DFT results

Calculations on WVO₄ (Pnc2) with DFT (PBEsol) (remark: doubtful) yield a heat of formation of -2.21 eV atom⁻¹.
Calculations on WVS₂Te₂ (P3m1) with DFT-LDA yield a density of states within about 0.4 eV of the Fermi energy of 0.405 states/eV per atom, an electron spin polarization in an energy window around EF of -17.73 % and a largest atomic spin magnetic moment of 0.512 μB.